Calculated properties

Hf2ZrTiO8 in C222 was studied in PBEsol+U (remark: doubtful), where its hole effective mass (harmonic mean over directions) equals 2.250 m₀.

Within PBE+D3(BJ), a nanosheet of SiS2 in P4_2/nmc (3-layer stack) is found to have a hole effective mass (harmonic mean over directions) of 0.619 m₀.

Within DFT (PBEsol), MgCdZn2O4 in Cm is found to have a hole effective mass (harmonic mean over directions) of 0.523 m₀, a Hill shear modulus of 31.97 GPa and a polycrystalline Young's modulus (Hill) of 88.34 GPa.

TaNbN2 in Pc was studied in r2SCAN meta-GGA, where its hole effective mass (harmonic mean over directions) equals 0.193 m₀ and its formation energy referenced to the I41md phases of NbN and TaN equals -2.982 meV per atom.